Calculated properties

With r²SCAN on HSE06 geometries, we obtain for Ga on Si's site next to a vacancy of Si in diamond cubic Si in Fd-3m (charge 0, spin 1/2, about Cs symmetry, nucleus: Si with 3 Si at 2.37 to 2.44 Å, 3.73 Å from the atom with the most spin, mean of 2 alike) a spin-up minus spin-down electron count in the atom's Voronoi cell of 0.046 electrons.